Computed values

compound  space group  system  theory  N K-edge E0 (first inflection, FCH) [eV]  energy of the first absorption maximum at the nitrogen K edge in the full-core-hole (FCH) approximation [eV]  N K-edge XANES first-peak cross section (full core hole) [Mb]  photon energy of the most intense N 1s NEXAFS resonance with a full core hole [eV]
Ca3Al3N5  P-1, #2  element: N, hole: whole  r2SCAN, with a whole hole  397.9  401.0  1.369  404.5